DFT results

When the (001) face of NiAl2 (space group Immm) (film thickness 16.0 Å) is calculated with MEAM (force field), the surface formation energy is 1.12 J m-2.
When lead at the indium position (site 1 of 2) in gamma-InSe (space group R3m) (1 in every 14 substituted) is calculated with r2SCAN+D3(BJ), the unit-cell parameter a is 4.047 Å, the average bond length at the dopant site (4 nearest neighbors) is 2.868 Å and the lattice volume change on a per-atom basis is 0.998 %.
We ran r2SCAN+D3(BJ) on a sheet of Sb4SeTe5 (space group C2/m) (1 layer) and found that its formation energy per atom is -0.10 eV per atom.
When tin at the zirconium position (site 1 of 2) in ordered Hf0.5Zr1.5NbN3 (space group P-6m2) (16.7% Sn doping) is calculated with GGA-PBEsol, the density of electronic states g(E) within roughly 0.4 eV on either side of the Fermi level is 0.320 states/eV per atom.
When NbWMo (space group Fmm2) is calculated with GGA-PBEsol, the density of electronic states g(E) within roughly 0.2 eV on either side of the Fermi level is 0.486 states/eV per atom and the mean Fermi speed is 8.082 10⁵ m/s.
When HfVSi (space group P4/nmm) is calculated with DFT-LDA, the density of electronic states g(E) within roughly 0.4 eV on either side of the Fermi level is 0.492 states/eV per atom.
We ran PBE0@PBE on a free-standing 2D crystal of ordered GaSe0.5S0.5 (space group Cm) (1-layer slab) and found that its calculated Eg^dir is 3.865 eV.
When LiNbO3-type MgTiO3 (space group R3c) is calculated with GGA-PBEsol, the directionally averaged hole effective mass (harmonic mean) is 1.811 m₀, the G_VRH is 84.87 GPa, the modulus of elasticity (Hill average) is 218.8 GPa, the c11 is 321.2 GPa, the c12 is 130.2 GPa and the c13 is 99.70 GPa.